DFT results

K3Tl3MgBr8 in R-3m, rhombohedral
functional: r2SCAN+rVV10
distance to the next valence band: 0.14 eV

V3BO6 in Pnma, orthorhombic
functional: r2SCAN+U
effective density of valence states at 300 K: 2e+20 per cm³
distance to the next valence band of its spin: 0.00 eV
distance to the valence top of the other spin: 2.78 eV